DFT results

Ca2GaBi4 (space group I4/mmm, No. 139), neutral vacant gallium site (Va_Ga), 28-site supercell
functional: r2SCAN
remark: doubtful
DOS within ~0.4 eV of E_F: 0.428 states/eV per atom

CaHg2 (space group P6/mmm), neutral Hg-on-Ca antisite, 36-atom cell
functional: PBEsol
DOS within ~0.4 eV of E_F: 0.472 states/eV per atom

Au3Ag2In2 (space group C2/m)
functional: BEEF-vdW
DOS within ~0.2 eV of E_F: 0.269 states/eV per atom

ordered Cd0.75Zn0.25Te (space group Pmc2_1, No. 26), (0 1 0)-oriented surface, thickness t = 15.6 Å
functional: r2SCAN
surface formation energy: 0.26 J m-2

Cu3Ge (space group I4/mmm, No. 139), (1 0 0)-oriented surface, thickness t = 7.3 Å
functional: HISS
DOS within ~0.2 eV of E_F: 0.217 states/eV per atom

Ag7Cu2 (space group C2/m)
functional: r2SCAN
average distance between Cu and its 11 nearest neighbours: 2.694 angstrom

Y2Se3 (space group C2/c, No. 15), (0 1 0)-oriented surface, thickness t = 12.0 Å
functional: mBEEF
electron affinity: 3.51 eV

Ba2NiGe (space group R3m)
functional: PBEsol
volume: 34.4 Å3/atom

FePdTe4 (space group P2/m, No. 10)
functional: r2SCAN
total magnetic moment per atom: 0.20 Bohr magnetons per atom

Ti3Ru (space group Cmcm, No. 63), nickel replacing ruthenium (Ni_Ru), 1 out of 8
functional: HSE06
DOS within ~0.4 eV of E_F: 0.547 states/eV per atom

Hg2ZnSeTe2 (space group P3m1, No. 156)
functional: r2SCAN
theoretical HOMO-LUMO gap: 0.000 eV

Ca4La3YIr4Zn4 (space group C2, No. 5)
functional: optB88-vdW
remark: doubtful: it includes the strain energy of another functional's geometry
mixing energy relative to CaLaIrZn and CaYIrZn in the Amm2 structure: 1.360 meV atom⁻¹

LuVNO (space group P4/mmm, No. 123), neutral vacant oxygen site (Va_O), 32-atom cell, chemical potentials of the pure elements
functional: MS-PBEl
remark: doubtful: it includes the strain energy of another functional's geometry
defect formation enthalpy ΔH_f: 5.22 eV

In2Ga2Se5Te (space group Cm)
functional: PET-MAD-S 1.6+D3(BJ) (machine-learned potential)
remark: without LO-TO splitting
ω_max(Γ): 275 cm⁻¹

ZrW2O8 (space group C2/c, No. 15)
functional: PBEsol
enthalpy of formation: -2.54 eV per atom

TiNbSe (space group P4/nmm)
functional: r2SCAN+D3(BJ)
unit-cell edge length a: 3.345 angstrom
lattice parameter c: 9.806 angstrom
ρ: 6.652 g cm⁻³
mean nearest-neighbor separation: 2.643 angstrom
mean spacing of neighbouring layers: 9.806 angstrom

Ba2CaMgGe2 (space group Pmc21)
functional: LDA
remark: doubtful: it includes the strain energy of another functional's geometry
mixing energy relative to BaCaGe and BaMgGe in the Pnma structure: 2.127 meV atom⁻¹

NbRhAs2 (space group Pnma, No. 62), (1 0 0)-oriented surface, thickness t = 8.5 Å
functional: LDA
theoretical band gap: 0.00 eV

Fe6CoGe (space group P4/mmm), Ir substituting for Co, 1 in 4
functional: r2SCAN
DOS within ~0.4 eV of E_F: 0.551 states/eV per atom
spin polarization near the Fermi level: -38.84 %
net spin magnetization integrated over the cell: 70.6 μB
maximum site-projected spin moment: 2.834 μB

Y4PtAl3 (space group Pmm2, No. 25), copper replacing platinum (Cu_Pt), 1 out of 4
functional: r2SCAN
substitution energy: 2.32 eV

MgNi4P2 (space group R-3m), (11-20) surface, 7.5 Å film
functional: r2SCAN
mean nearest-neighbor separation: 2.260 angstrom
distance between the top and bottom atomic planes of the slab: 5.856 angstrom
shortest interatomic distance d_min: 2.169 angstrom

FeRh2Ge (space group I4/mmm, No. 139)
functional: r2SCAN
stiffness matrix element C12: 198.6 GPa
stiffness matrix element C13: 176.5 GPa
stiffness matrix element C33: 312.9 GPa
stiffness matrix element C44: 89.72 GPa
maximum site-projected spin moment: 3.352 μB
Voigt-Reuss-Hill Poisson ratio ν_VRH: 0.339

Sc2V2O7 (space group C2/m), (010) surface, 13.3 Å film
functional: r2SCAN
ionisation energy: 3.56 eV

CaAu2GaAl (space group P4/nmm, No. 129), (1 0 0)-oriented surface, thickness t = 4.3 Å
functional: r2SCAN+SOC
work function Φ: 3.78 eV

Ag12InSn3 (space group P4/mmm), neutral Sn interstitial, 32-atom cell, from the pure elements
functional: r2SCAN+SOC
remark: doubtful: it includes the strain energy of another functional's geometry
defect formation enthalpy ΔH_f: 2.87 eV

TaW (space group Fd-3m), (311) surface, 5.8 Å film
functional: HISS
work function Φ: 3.97 eV

LaYGe3 (space group C2/c), Lu substituting for Y, 1 in 6
functional: PBEsol
DOS within ~0.4 eV of E_F: 0.514 states/eV per atom

MgHfSb (space group P4/nmm, No. 129)
functional: PBEsol
stiffness matrix element C33: 159.8 GPa
stiffness matrix element C44: 33.06 GPa
Voigt-Reuss-Hill Poisson ratio ν_VRH: 0.278
v_L (polycrystal): 4.064 km/s
polycrystalline shear wave velocity: 2.255 km/s
Debye temperature (elastic): 265.9 K

SrCr2P2 (space group I4/mmm, No. 139), lanthanum replacing strontium (La_Sr), 1 out of 5
functional: PBEsol+DMFT
largest long-lived d-shell local moment in the paramagnetic state: 1.270 μB
maximum equal-time d-shell moment: 2.314 μB

Sb2AsS2 (space group C2/m), Pt substituting for As, 1 in 6
functional: r2SCAN+D3(BJ)
theoretical HOMO-LUMO gap: 0.000 eV

K2TaSnO6 (space group Fm-3m, No. 225)
functional: HSE06
DOS within ~0.4 eV of E_F: 0.409 states/eV per atom

LaScCu3Ni (space group P3m1, No. 156)
functional: vdW-DF-cx
remark: doubtful: it includes the strain energy of another functional's geometry
enthalpy of formation: -0.21 eV per atom